First-principles data

orthorhombic Cu2CaO3 (Cmmm) by r2SCAN+U => shortest Cu–O distance 1.90 Å, shortest Ca–O distance 2.48 Å
rhombohedral Ag (R-3m) by r2SCAN meta-GGA => distance between nearest silver atoms 2.90 Å
orthorhombic Pt5YSi2 (Immm) by r2SCAN meta-GGA => shortest Pt–Si distance 2.32 Å, shortest Y–Si distance 3.13 Å
monoclinic Al3Ir2Mg2 (C2/m) by r2SCAN meta-GGA => shortest Ir–Al distance 2.47 Å, shortest Mg–Ir distance 2.74 Å
D019 Mg3Y by r2SCAN meta-GGA => distance between nearest magnesium atoms 3.19 Å, shortest Y–Mg distance 3.26 Å
monoclinic SnAuBaTe3 (P21/m) by r2SCAN+rVV10 => shortest Au–Te distance 2.70 Å, shortest Sn–Te distance 3.00 Å, shortest Ba–Au distance 3.39 Å
rhombohedral RbBiSe2O8 (R-3) by r2SCAN meta-GGA => shortest Se–O distance 1.61 Å, shortest Bi–O distance 2.36 Å, shortest Rb–O distance 3.11 Å
orthorhombic MnGdRbSe3 (Cmcm) by r2SCAN+rVV10 => shortest Mn–Se distance 2.48 Å, shortest Gd–Se distance 2.90 Å, shortest Rb–Se distance 3.45 Å
Ti6MoZn5 (Cmmm) by r2SCAN meta-GGA => shortest Ti–Zn distance 2.67 Å, shortest Ti–Mo distance 2.68 Å
tetragonal La4GeTe3 (I4/mmm) by r2SCAN+rVV10 => shortest La–Ge distance 3.04 Å, shortest La–Te distance 3.21 Å
orthorhombic SnNiLaSi (Cmcm) by r2SCAN meta-GGA => shortest Ni–Si distance 2.37 Å, shortest Ni–Sn distance 2.57 Å, shortest La–Si distance 3.13 Å
Sn3(AsO4)F3 (R3) by r2SCAN meta-GGA => shortest As–O distance 1.69 Å, shortest Sn–F distance 2.08 Å